Simulation summary

Compound	Space group	Method	Debye temperature from elastic constants [K]	expt.
SrCaZnBi₂	Cmc2₁	PET-OMat-S (machine-learned potential)	182.8	-
YInN2	Pmn21	DFT (PBEsol)	322.8	-
K₂SrCd₂S₄	C2/m	DFT (PBEsol)	206.2	-
In₃Al₃As₄Sb₂	Cm	PET-OMat-S (machine-learned potential)	257.1	-
WC-type VN	-	r2SCAN meta-GGA	1064	VN (Fm-3m): Debye temperature = 420 K (calorimetric)
CsAgOsO₄	I4̄	DFT (PBEsol)	116.6	-
InAlS2	C2/c	SG4	205.2	-
SrAl₂S₂Se₂	Cccm	PET-OMat-S+D3(BJ) (machine-learned potential)	293.2	-